TiPrO3 in R-3c, -1% isotropic strain within the (0001) plane by PBE → mean density of states in a window of roughly ±0.2 eV centred on EF 1.122 states/eV per atom, spin polarisation near the Fermi level 72.76 %, maximum site-projected spin moment 2.181 μB, energy difference ΔE with respect to the unstrained lattice 2.490 meV/atom, mean in-plane stress (negative in compression) -3.165 GPa [experiment: unstrained TiPrO3 (phase not stated): ordered moment 1.35 μB (for Pr, 7 K, neutron diffraction)]
CSi3 in P3m1 by PBEsol → mean density of states in a window of roughly ±0.2 eV centred on EF 0.247 states/eV per atom, average Fermi velocity 5.553 10⁵ m/s
GaInNSb in P3m1 by PBE → mean density of states in a window of roughly ±0.2 eV centred on EF 0.252 states/eV per atom
MnBa2S3 in P-6, same cell size and shape as Ba2CuS3 by PBE (remark: doubtful) → mean density of states in a window of roughly ±0.2 eV centred on EF 0.186 states/eV per atom, spin polarisation near the Fermi level 52.50 %
AgSn in P63/mmc by r2SCAN+D3(BJ) → mean density of states in a window of roughly ±0.2 eV centred on EF 0.356 states/eV per atom, average Fermi velocity 11.59 10⁵ m/s
C15 V2Ta in Fd-3m, -4.5% isotropic strain within the (001) plane by PBE → mean density of states in a window of roughly ±0.2 eV centred on EF 1.039 states/eV per atom
1T-tantalum(IV) selenide, -4.5% biaxial (0001) strain at constant perpendicular cell length by r2SCAN+rVV10 → mean density of states in a window of roughly ±0.2 eV centred on EF 0.425 states/eV per atom, average Fermi velocity 6.555 10⁵ m/s, energy difference ΔE with respect to the unstrained lattice 54.31 meV/atom, mean in-plane stress (negative in compression) -9.432 GPa
L12 lanthanum tristannide in Pm-3m, uniaxially strained by +2.25% along [001] by LDA (remark: doubtful) → mean density of states in a window of roughly ±0.2 eV centred on EF 0.612 states/eV per atom, average Fermi velocity 5.930 10⁵ m/s